Simulation summary

compound & space group & functional & energy of mixing ΔE_mix (reference states: Zn2GeO4 and Zn2SnO4, both in space group Imma) [meV atom⁻¹] \\
\hline
monoclinic Zn8Sn3GeO16 & Cm & DFT-r2SCAN & 0.847 \\